With PBEsol at r²SCAN's lattice, we obtain for C_i in β-silicon nitride (charge +4, Cs symmetry, local vibrational mode: the 2nd highest of 2) a harmonic wavenumber of 1379 cm-1. With DFT-r2SCAN, we obtain for Ge solute at the Σ5(210)[001] STGB in bcc Mo (solute on the Mo site 2.4 Å away from the interface plane, boundary area of 0.89 nm² per solute atom) (remark: this method missed its lab check) a segregation energy from a substitutional site in bulk Mo (negative if bound) of -0.44 eV. Calculations on inward migration of atomic carbon at the (100) surface of rhodium (1.7 × 10¹⁴ C atoms/cm², migration from the most favorable site no deeper than 2.15 Å to the most favorable one 2.15–4.3 Å deep) with BEEF-vdW + harmonic transition-state theory on rescaled rev-vdW-DF2 geometries and vibrations yield a log10 of the rate constant in s⁻¹ (200 °C) of -4.5, a log10 of the rate constant in s⁻¹ (300 °C) of -1.4 and a log10 of the rate constant in s⁻¹ (400 °C) of 0.7. With r²SCAN+rVV10, we obtain for Al0.75Sc0.25N in the flat-layer P6_3/mmc-type hexagonal structure (planarity imposed), 50% of cation sites occupied by Ga (zero stress, one Ga24Sc12Al12N48 special quasirandom structure (SQS)) an effective coordination number of Ga of 4.1, a mean bond length of Ga of 1.992 Å, an effective coordination number of Al of 4.3, a mean bond length of Al of 1.963 Å, an effective coordination number of Sc of 4.7 and a mean bond length of Sc of 2.116 Å. With ωB97X-D3(BJ), we obtain for an intermediate of the gas-phase ligand exchange NbF5 + TiCl4 → NbClF4 + TiCl3F (singlet, with both the old and the new bonds) a Ti-F distance (bond that the reaction forms) of 2.09 Å and a Ti-F Mayer bond order (bond that the reaction forms) of 0.30. With LAK on r²SCAN geometries, we obtain for an In atom (bonded to 6 O; to 5 O without the defect; 3.91 Å from the defect) at interstitial H (charge -1; as H on metal; nearest metals Ga at 1.6 Å, In at 2.2 Å, Zn at 3.2 Å, Zn at 3.3 Å and Zn at 3.3 Å) in amorphous In-Ga-Zn oxide (In:Ga:Zn = 3:1:2) (remark: such values missed their lab check, which had only other elements; a learned potential made the glass; usually not the lowest form at this charge) a quadrupole coupling C_Q of ¹¹⁵In of -188 MHz. With DFT-r2SCAN, we obtain for diffusion of the Si self-interstitial in bulk tetragonal MoSi2 (remark: this method missed its lab check) a migration barrier of 0.42 eV. With RPBE//rev-vdW-DF2, we obtain for the conversion of the SiCl3OC(CH3)(CHC(CH3)(O)) adsorbate to acetylacetonate and SiCl3 adspecies at the Si-terminated (011) surface of the MnP-type phase of RhSi (unit cell with b < a < c) (acac: acetylacetonate) (remark: a lower, chelated state may have been missed) an activation barrier from the adsorbed reactant of 1.82 eV. With CCSD(T)//ωB97X-D3(BJ), we obtain for the NH2CHCH2NH2 + H⁺ + 2e⁻ channel in the electron ionization of gas-phase H2NCH2CH2NH2 (parent molecule: ethylenediamine) a thermochemical threshold energy at 0 K of 17.47 eV. With DFT-r2SCAN, we obtain for an O atom (bonded to 4 In; 3.93 Å from the defect) at interstitial H (charge -1; as H on metal; nearest metals Zn at 1.7 Å, Zn at 1.8 Å, In at 2.4 Å, In at 3.2 Å and Ga at 3.2 Å) in amorphous phase of In-Ga-Zn-O with 4:2:3 cation stoichiometry (remark: such values missed their lab check; a learned potential made the glass; usually not the lowest form at this charge; includes a lasting rearrangement of the glass) a quadrupole coupling C_Q of ¹⁷O of 1.91 MHz and a field-gradient asymmetry η of 0.63. With DFT-HSE06, we obtain for the S_Si–Al_Si pair in c-silicon (charge 0, spin 1/2, about Cs symmetry, nucleus: Al with 3 Si at 2.41 to 2.42 Å and 1 S at 2.43 Å, part of the defect, 4.07 Å from the atom with the most spin) (remark: the isotropic part lacks core polarization) an isotropic ²⁷Al hyperfine coupling a of 0.32 MHz and an axial ²⁷Al hyperfine coupling b (A∥ = a + 2b) of 1.02 MHz. Calculations on sphalerite-type Al0.75Sc0.25N with 4.17% Be occupancy of the cation sites and 4.17% O occupancy of the anion sites (zero stress, one Al34Sc12Be2N46O2 special quasirandom structure (SQS)) with r²SCAN+rVV10 yield an effective coordination number of Al of 4.0, a mean bond length of Al of 1.902 Å, an effective coordination number of Sc of 4.0, a mean bond length of Sc of 2.060 Å, an effective coordination number of Be of 3.0 and a mean bond length of Be of 1.737 Å.